| compound | space group | system | theory | result |
|---|---|---|---|---|
| HgZnS2 | Pm | V_S[0] defect (site 6 of 6), 24-atom cell | PBEsol | calculated largest energy gap near the Fermi level 0.779 eV; calculated electronic gap between occupied and empty levels 0.779 eV |
| InBiSe2 | R3m | - | r2SCAN | V/N 30.3 Å³/atom |
| Sr6SeTe5 | C2/m | - | PET-MAD-S 1.6+D3(BJ) (machine-learned potential) | formation enthalpy -2.14 eV atom⁻¹ |
| Na4AgI5 | R-3m | - | HISS | calculated largest energy gap near the Fermi level 4.222 eV; calculated electronic gap between occupied and empty levels 4.222 eV |